{"compound": "MoCl₃_ads on molybdenum (110)", "method": "r2SCAN+rVV10//rev-vdW-DF2", "remark": "the same calculation in rev-vdW-DF2 missed its lab check on binding energies; some starts fell apart, so it may be short-lived", "harmonic ΔG_ads at 200 °C, 10 Pa [eV]": -3.43, "harmonic ΔG_ads at 300 °C, 10 Pa [eV]": -3.14, "harmonic ΔG_ads at 400 °C, 10 Pa [eV]": -2.86}